First-principles data

AlGa2 (space group Fd-3m) by GGA-PBEsol -> formation energy 0.2 eV per atom
β-Al2TiO5 (space group Cmcm) by GGA-PBEsol -> formation energy -3.1 eV per atom [expt.: formation enthalpy -2607.1 kJ/mol (rhomb, 298 K)]